Calculated properties

tetragonal AgZn<sub>2</sub>AlSe<sub>4</sub> in I-42m, point defect Ni<sub>Al</sub>, 1-in-5 replacement | HISS | calculated max. energy gap near E<sub>F</sub>: 1.129 eV | calculated highest occupied to lowest unoccupied eigenvalue gap: 1.129 eV | net spin magnetic moment per cell: 3 μB | highest spin magnetic moment among all atomic sites: 1.585 μB